First-principles data

Ba4Ca3 (space group I4/mmm), (001) surface / r2SCAN meta-GGA / adsorption energy of OH by r2SCAN -2.28 eV
Al8Mg3Na (space group P3m1), (0001) surface plane / r2SCAN meta-GGA / adsorption energy of OH by r2SCAN -1.55 eV / adsorption energy of Cl by r2SCAN -1.91 eV / adsorption energy of Cl less that of OH by r2SCAN -0.359 eV
Al4CoEr2Ge2 (space group I4/mmm), (001) surface plane / r2SCAN meta-GGA / adsorption energy of OH by r2SCAN -1.89 eV / adsorption energy of Cl by r2SCAN -2.61 eV / adsorption energy of Cl less that of OH by r2SCAN -0.716 eV
Ag3CdIn (space group P21/m), (010) surface plane, slab: large / r2SCAN meta-GGA / adsorption energy of OH by r2SCAN 0.01 eV / adsorption energy of OOH by r2SCAN 3.56 eV / adsorption energy of OH less that of OOH by r2SCAN -3.55 eV